* CsNa2Bi in #59: HSE12s volume 40.8 A^3/atom
* TiOsCoGa in #216: HSE volume 13.1 A^3/atom
* Sc4Sb2AsTe in #65: HSE volume 24.0 A^3/atom
* MgHfN2 in #166: TM volume 11.1 A^3/atom
* BaSr3N4Cl2 in P1: PET-OMAD-S (machine-learned potential) volume 20.2 A^3/atom
* InCrO2 in #166, under biaxial strain of +1.5% in the (11-20) plane: MACE-MPA-0 (machine-learned potential) volume 13.8 A^3/atom
* Cs4Cu4Te3Se in #8, uniaxially strained by -3% along [100]: GGA-PBEsol volume 38.7 A^3/atom
* Ba4Au2AsP in #10: HISS volume 38.2 A^3/atom
* InRuAs in P-62m: MACE-MPA-0 (machine-learned potential) volume 17.6 A^3/atom
* YPd2B2C in I4/mmm: GGA-PBEsol volume 12.4 A^3/atom
* CaNi2Ga in #194: r²SCAN volume 17.8 A^3/atom
* Al2Ga2SnSb2Te in #5: GGA-PBEsol volume 29.3 A^3/atom